Calculations on Hg$_2$BeTe$_3$ (space group Cc) (temperature: 300) with DFT (r2SCAN) yield a lattice thermal conductivity in its best direction at 300 K by the Boltzmann equation in r2SCAN of 0.85 W/(m K), a mean lattice thermal conductivity with one isotope of each element at 300 K by the Boltzmann equation in r2SCAN of 0.75 W/(m K), a share of the heat-carrying phonons' scattering that is by four-phonon collisions at 300 K by the Boltzmann equation in r2SCAN of 30.9 %, a free path beyond which half of the heat is carried at 300 K by the Boltzmann equation in r2SCAN of 73.9 nm, a lattice thermal conductivity along a at 300 K by the Boltzmann equation in r2SCAN of 0.72 W/(m K) and a lattice thermal conductivity along b at 300 K by the Boltzmann equation in r2SCAN of 0.71 W/(m K).

Calculations on Cs2Pt3Se4 (space group Fmmm) with DFT (r2SCAN) yield a lattice thermal conductivity in its best direction at 300 K by the Boltzmann equation in r2SCAN of 2.74 W/(m K).

Calculations on AgCdAlTe$_3$ (space group C222$_1$) (temperature: 300) with DFT (r2SCAN) yield a lattice thermal conductivity in its best direction at 300 K by the Boltzmann equation in r2SCAN of 2.10 W/(m K), a mean lattice thermal conductivity with one isotope of each element at 300 K by the Boltzmann equation in r2SCAN of 1.80 W/(m K), a share of the heat-carrying phonons' scattering that is by four-phonon collisions at 300 K by the Boltzmann equation in r2SCAN of 21.8 %, a free path beyond which half of the heat is carried at 300 K by the Boltzmann equation in r2SCAN of 103.8 nm, a lattice thermal conductivity along a at 300 K by the Boltzmann equation in r2SCAN of 1.55 W/(m K) and a lattice thermal conductivity along b at 300 K by the Boltzmann equation in r2SCAN of 1.75 W/(m K).

Calculations on Al$_6$C$_3$N$_2$ (space group R$\bar{3}$m) (temperature: 300) with DFT (r2SCAN) yield a lattice thermal conductivity in its best direction at 300 K by the Boltzmann equation in r2SCAN of 25.42 W/(m K), a mean lattice thermal conductivity with one isotope of each element at 300 K by the Boltzmann equation in r2SCAN of 24.37 W/(m K), a share of the heat-carrying phonons' scattering that is by four-phonon collisions at 300 K by the Boltzmann equation in r2SCAN of 6.9 %, a free path beyond which half of the heat is carried at 300 K by the Boltzmann equation in r2SCAN of 36.0 nm, a lattice thermal conductivity along a at 300 K by the Boltzmann equation in r2SCAN of 25.42 W/(m K) and a lattice thermal conductivity along b at 300 K by the Boltzmann equation in r2SCAN of 25.42 W/(m K).

Calculations on SrMg2N2 (space group P-3m1) with DFT (r2SCAN) yield a lattice thermal conductivity in its best direction at 300 K by the Boltzmann equation in r2SCAN of 12.08 W/(m K) and a share of the lattice thermal conductivity in r2SCAN at 300 K that is left in grains of 50 nm of 51.9 %.

Calculations on CdBeTe$_2$ (space group I$\bar{4}$2d) with r²SCAN+rVV10 yield a lattice thermal conductivity in its best direction at 300 K by the Boltzmann equation in r2SCAN of 6.88 W/(m K) and a rise in the lattice thermal conductivity in r2SCAN with dispersion forces at 300 K with one isotope of each element of 2.6 %.

Calculations on CdInSbTe (space group R3m) with r²SCAN+rVV10 yield a lattice thermal conductivity in its best direction at 300 K by the Boltzmann equation in r2SCAN of 5.54 W/(m K) and a rise in the lattice thermal conductivity in r2SCAN with dispersion forces at 300 K with one isotope of each element of 1.08 %.

Calculations on RbCu$_2$TaSe$_4$ (space group Ama2) with DFT (r2SCAN) yield a lattice thermal conductivity in its best direction at 300 K by the Boltzmann equation in r2SCAN of 0.77 W/(m K).

Calculations on Na2PdO2 (space group Immm) with r²SCAN+rVV10 yield a lattice thermal conductivity in its best direction at 300 K by the Boltzmann equation in r2SCAN of 48.09 W/(m K).

Calculations on Zn$_4$BeS$_5$ (space group I$\bar{4}$m2) with DFT (r2SCAN) yield a lattice thermal conductivity in its best direction at 300 K by the Boltzmann equation in r2SCAN of 21.52 W/(m K) and a rise in the lattice thermal conductivity in r2SCAN at 300 K with one isotope of each element of 5.8 %.

With DFT (r2SCAN), we obtain for Cu$_2$SiTe$_2$S (space group Cmc2$_1$) a lattice thermal conductivity in its best direction at 300 K by the Boltzmann equation in r2SCAN of 4.59 W/(m K).

With DFT (r2SCAN), we obtain for Zn$_3$MoN$_4$ (space group Pmn2$_1$) a lattice thermal conductivity in its best direction at 300 K by the Boltzmann equation in r2SCAN of 35.11 W/(m K).

With DFT (r2SCAN), we obtain for Zn3Ti2O7 (space group Cmc21) a lattice thermal conductivity in its best direction at 300 K by the Boltzmann equation in r2SCAN of 3.08 W/(m K).

Calculations on Mg$_7$SiN$_6$ (space group Ibam) with DFT (r2SCAN) yield a lattice thermal conductivity in its best direction at 300 K by the Boltzmann equation in r2SCAN of 9.09 W/(m K).

With r²SCAN+rVV10, we obtain for Ba5CrN5 (space group C2/m) a lattice thermal conductivity in its best direction at 300 K by the Boltzmann equation in r2SCAN of 3.62 W/(m K).

With DFT (r2SCAN), we obtain for Nd2GeO5 (space group P21/c) a lattice thermal conductivity in its best direction at 300 K by the Boltzmann equation in r2SCAN of 1.66 W/(m K).

With r²SCAN+rVV10, we obtain for Na$_4$ZnP$_2$ (space group R$\bar{3}$m) a lattice thermal conductivity in its best direction at 300 K by the Boltzmann equation in r2SCAN of 2.77 W/(m K).

Calculations on Ba2CaWO6 (space group I4/m) with DFT (r2SCAN) yield a lattice thermal conductivity in its best direction at 300 K by the Boltzmann equation in r2SCAN of 1.48 W/(m K).

Calculations on zinc blende BP (space group F$\bar{4}$3m) with DFT (r2SCAN) yield a lattice thermal conductivity in its best direction at 300 K by the Boltzmann equation in r2SCAN of 470.26 W/(m K) and a rise in the lattice thermal conductivity in r2SCAN at 300 K with one isotope of each element of 11.4 %.

With DFT (r2SCAN), we obtain for hexagonal Al$_4$SiC$_4$ (temperature: 300, grain: 1) a lattice thermal conductivity in its best direction at 300 K by the Boltzmann equation in r2SCAN of 32.26 W/(m K), a mean lattice thermal conductivity with one isotope of each element at 300 K by the Boltzmann equation in r2SCAN of 28.49 W/(m K), a share of the heat-carrying phonons' scattering that is by four-phonon collisions at 300 K by the Boltzmann equation in r2SCAN of 3.4 %, a free path beyond which half of the heat is carried at 300 K by the Boltzmann equation in r2SCAN of 47.2 nm, a lattice thermal conductivity along a at 300 K by the Boltzmann equation in r2SCAN of 32.26 W/(m K) and a lattice thermal conductivity along b at 300 K by the Boltzmann equation in r2SCAN of 32.26 W/(m K).

With DFT (r2SCAN), we obtain for CdZn$_2$O$_3$ (space group Cc) a lattice thermal conductivity in its best direction at 300 K by the Boltzmann equation in r2SCAN of 11.01 W/(m K).

Calculations on ordered ZnSe$_{0.2}$S$_{0.8}$ (space group I$\bar{4}$) (temperature: 300) with DFT (r2SCAN) yield a lattice thermal conductivity in its best direction at 300 K by the Boltzmann equation in r2SCAN of 24.07 W/(m K), a mean lattice thermal conductivity with one isotope of each element at 300 K by the Boltzmann equation in r2SCAN of 25.28 W/(m K), a share of the heat-carrying phonons' scattering that is by four-phonon collisions at 300 K by the Boltzmann equation in r2SCAN of 15.3 %, a free path beyond which half of the heat is carried at 300 K by the Boltzmann equation in r2SCAN of 270.4 nm, a lattice thermal conductivity along a at 300 K by the Boltzmann equation in r2SCAN of 24.07 W/(m K) and a lattice thermal conductivity along b at 300 K by the Boltzmann equation in r2SCAN of 24.07 W/(m K).

Calculations on ZnCN$_2$ (space group I$\bar{4}$2d) with DFT (r2SCAN) yield a lattice thermal conductivity in its best direction at 300 K by the Boltzmann equation in r2SCAN of 7.11 W/(m K).

With r²SCAN+rVV10, we obtain for ScGaS$_3$ (space group Cmc2$_1$) a lattice thermal conductivity in its best direction at 300 K by the Boltzmann equation in r2SCAN of 13.38 W/(m K).

Calculations on ZnBeSi2N4 (space group I-4) with DFT (r2SCAN) yield a lattice thermal conductivity in its best direction at 300 K by the Boltzmann equation in r2SCAN of 61.41 W/(m K) and a share of the lattice thermal conductivity in r2SCAN at 300 K that is left in grains of 50 nm of 27.4 %.

Calculations on chalcopyrite CdSiAs$_2$ with r²SCAN+rVV10 yield a lattice thermal conductivity in its best direction at 300 K by the Boltzmann equation in r2SCAN of 7.86 W/(m K).

With DFT (r2SCAN), we obtain for zinc-blende BeS (space group F-43m) a lattice thermal conductivity in its best direction at 300 K by the Boltzmann equation in r2SCAN of 149.93 W/(m K).

With DFT (r2SCAN), we obtain for spinel HgIn$_2$S$_4$ a lattice thermal conductivity in its best direction at 300 K by the Boltzmann equation in r2SCAN of 1.63 W/(m K).

With r²SCAN+rVV10, we obtain for MgZn3S4 (space group P-43m) a lattice thermal conductivity in its best direction at 300 K by the Boltzmann equation in r2SCAN of 20.81 W/(m K).

Calculations on enargite-type Cu$_3$PS$_4$ with DFT (r2SCAN) yield a lattice thermal conductivity in its best direction at 300 K by the Boltzmann equation in r2SCAN of 5.87 W/(m K).

Calculations on In$_3$AsSe$_3$ (space group Cm) with r²SCAN+rVV10 yield a lattice thermal conductivity in its best direction at 300 K by the Boltzmann equation in r2SCAN of 3.46 W/(m K).

Calculations on yttrium aluminum garnet (Y$_3$Al$_5$O$_{12}$) with DFT (r2SCAN) yield a lattice thermal conductivity in its best direction at 300 K by the Boltzmann equation in r2SCAN of 9.63 W/(m K).